Within HSEsol, Sn2AsI in #166 (lattice fixed to that of Pb2AsI) is found to have a computed energy gap of 0.00 eV.
Ga3SnCN3 in #6 was studied in DFT-HSE06 (remark: doubtful: it includes the strain energy of another functional's geometry), where its E_form equals -0.12 eV atom⁻¹.